Mg4Ag4Zn7Ga (space group Immm), middle pair | HISS (remark: doubtful: it includes the strain energy of another functional's geometry) | defect pairing energy (negative when pairing is favourable): 0.028 eV
Rb$_{4}$Ag$_{2}$As$_{2}$SeS$_{7}$ (space group P1), middle pair | AM05 (remark: doubtful: it includes the strain energy of another functional's geometry) | defect pairing energy (negative when pairing is favourable): -0.011 eV
Mg$_{5}$PbNb$_{2}$Ir$_{8}$ (space group Fmm2), close pair | mBEEF (remark: doubtful: it includes the strain energy of another functional's geometry) | defect pairing energy (negative when pairing is favourable): 0.796 eV
YHf$_{5}$In$_{8}$ (space group Cmmm), close pair | r2SCAN+SOC (remark: doubtful: it includes the strain energy of another functional's geometry) | defect pairing energy (negative when pairing is favourable): -0.200 eV